Computed values

At the r²SCAN level, Ag₄Li₉ in Fmm2, orthorhombic shows a total magnetic moment per atom of 0.0 μB/atom.
According to r²SCAN+U+rVV10, CrP₂O₇ in P2₁, monoclinic has a total magnetic moment per atom of 0.2 μB/atom.
According to r²SCAN, Rh₂Y₃Si₃ in Cmcm, orthorhombic has a total magnetic moment per atom of 0.0 μB/atom.
At the r²SCAN level, Pt3Si in C2/m shows a total magnetic moment per atom of 0.0 μB/atom.